Calculated properties

Crystal	Space group	System	Theory	Remark	Result
reaction Rh(acac)(CO)2* → Rh(CH3C(O)CHC(CH2)O)(CO)2* + H* on Rh(111)	-	acac: acetylacetonate	r2SCAN+rVV10//rev-vdW-DF2	this method puts whole depositions too far uphill; the slab's lower magnetic state isn't used	ΔE_rxn (species adsorbed separately) -0.55 eV
an isolated pair of neutral Rb and Ta atoms	-	lowest electronic state found, head-on collision, by centre-of-mass energy	scalar-relativistic Hartree-Fock	not checked against measurements; lacks spin-orbit coupling, which matters here	internuclear separation at closest approach for E = 1 eV 2.709 Å; internuclear separation at closest approach for E = 3 eV 2.236 Å; internuclear separation at closest approach for E = 10 eV 1.847 Å; internuclear separation at closest approach for E = 30 eV 1.529 Å; internuclear separation at closest approach for E = 100 eV 1.207 Å
Co occupying Al sites at the coincidence-lattice interface of CoAl(110) against Si-terminated SiC(111) of the 3C polytype	-	0.90 nm² per antisite atom, 8:11 surface unit cells, rotation angle 12.4°, misfit strains of 3.1% and -3.3% taken up by SiC	DFT-r2SCAN	this method missed its lab check; an idealized interface, with no sites tried inside the SiC; the host has moments that may be an artifact; the interface was relaxed in a higher electronic state	Rice–Wang ΔW_sep per antisite atom (CoAl fracture surface, < 0 embrittling) 0.50 eV; change in the work of separation per unit area, antisite atom on the CoAl fracture surface 0.09 J/m2
the gas-phase reaction InMe2(NiPr2) → InMe2(NHiPr) + propene	-	-	r2SCAN-D4//PBE0-D3(BJ)	not checked against measurements	ΔH_rxn at 298 K 65.7 kJ mol⁻¹
diamond cubic silicon	-	Hf_i center, charge +2, spin 1, about C3v symmetry, nucleus: Si with 4 Si at 2.34 to 2.45 Å and 1 Hf at 2.85 Å, 2.85 Å from the atom with the most spin, mean of 3 alike	DFT-HSE06	the ground state is unsure; the isotropic part lacks core polarization	²⁹Si isotropic hf coupling (A_xx + A_yy + A_zz)/3 -5.03 MHz; ²⁹Si anisotropic HFCC A_aniso (A∥ = A_iso + 2A_aniso) -6.60 MHz
molybdenite (molybdenum disulfide)	P63/mmc, no. 194	Mg_Mo center	r2SCAN+rVV10	-	closest magnesium–sulfur distance, charge state 0 2.48 Å; displacement of Mg from the lattice site in charge state 0 0.01 Å; closest magnesium–sulfur distance, charge state -1 2.47 Å; displacement of Mg from the lattice site in charge state -1 0.02 Å
aqueous Si–N bond hydrolysis in the silicon nitride model cluster Si(NHSiH3)2(NH2)-NH2 with assistance from H2PO4⁻	-	associative pathway, 3 additional explicit waters, etchant concentration 1 mol/L	ωB97M-V/C-PCM//B3LYP-D4	this method missed its lab check; the change with temperature is unreliable; ωB97M-V's Si-N barriers are far below those from measured etch rates	log10 of the reaction rate per bond in 1/s from the Eyring equation at 80 °C with 1 M etchant 4.5; log10 of the reaction rate per bond in 1/s from the Eyring equation at 160 °C with 1 M etchant 4.2
clean (0001) facet of Ru	-	reaction Ru(chd)(CO)3 → Ru(chd)(CO)2* + CO* (Ru(chd)(CO)3 = tricarbonyl(1,3-cyclohexadiene)ruthenium) at a full inhibitor layer of butanethiol (bound by BuSH → C4H9S* + ½ H2; 5.7 per nm²), supercell area of 1.57 nm²	r2SCAN+rVV10	not checked against measurements; a spectator ligand has slipped on or left its metal; the inhibitors move aside, over an unknown barrier	reaction energy from the separated reactants to the adsorbed products 0.77 eV
gaseous RuOCl⁻	-	quintet, anion of: chlorooxoruthenium	ωB97X-D3(BJ)	-	d(Ru–O) 1.755 Å; d(Ru–Cl) 2.419 Å; Cl-Ru-O bond angle 180 °
elementary step Si3H8* → SiH3SiH2* + SiH3* on CoSi2(110) with mixed Co/Si termination	-	-	RPBE//rev-vdW-DF2	a lower path, on which other bonds change too, may exist; it probably has a faster way to split; only an estimate, as no saddle converged; a reactant or product has no intact minimum	transition-state energy relative to the gas-phase reactant 0.12 eV
polar orthorhombic (Pca21) HfO2 with Ti on 3.12% of the cation sites	-	stress-free, one quasi-random Hf31TiO64 cell, single domain, axis 1 the long one and 3 along the polarization as counted from fluorite	DFT (LDA)	not checked against measurements	stiffness matrix element C11 425 GPa; stiffness matrix element C22 417 GPa; stiffness matrix element C33 402 GPa; stiffness matrix element C23 139 GPa; stiffness matrix element C13 131 GPa; stiffness matrix element C12 169 GPa
reaction Ti(N(CH3)2)2(NH2)Cl* → Ti(N(CH3)2)2(NH)Cl* + H* on N/Ti-terminated TiN(100)	-	-	optB88-vdW//rev-vdW-DF2	the same calculation in rev-vdW-DF2 missed its lab check	intrinsic activation energy of the surface step, from the adsorbed reactant 1.22 eV